According to HSE, an Al atom (bonded to 4 O at 1.74 to 1.81 Å; 2.2 Å from the defect's centre; 0.2 Å into the amorphous InGa3Zn2O8 from the interface) at an O vacancy (charge +2; 0.2 Å into the amorphous InGa3Zn2O8 from the interface) in a stack of amorphous Al2O3 on amorphous InGa3Zn2O8 (remark: one small model of the interface; includes a wider rearrangement of the stack) has an IAO-derived net atomic charge q(Al) in the ground state of 1.29 e.